Calculated properties

When the band of the antisymmetric N-C stretch of CH3 bonded to N (mixed with the rock of CH3 bonded to N; the higher in wavenumber of 2 such; one mode per cell) at the reacting site after the step SiMe2(NMe2)2 → SiMe2(NMe2)* + NMe2* on clean monoclinic HfO2(-111) surface (1.3 nm² cell) is calculated with r2SCAN+rVV10 (remark: not checked against measurements; the product may have lower forms), the out-of-plane IR intensity per cell is 0.3 km/mol.
When a C atom (bonded to 3 H and N; one of 6 alike) of intact adsorbed ZrCp(NMe2)3 on dehydrated a-SiO2 surface carrying free OH groups (1.4 per nm²) alongside strained, exposed Si atoms (coverage 0.69 per nm²) is calculated with r2SCAN ΔSCF on r2SCAN+rVV10 geometries (remark: its lab check passed, but had no case like this; one small patch, and a learned potential made the glass; the surface is metastable, as it has a lower form; partly dissociated, with a bond stretched by over 18%; at best metastable, as a reacted form is lower), the C 1s BE (vs. E_vac of the adsorbate-free surface, one-point calibration to experiment) is 291.70 eV.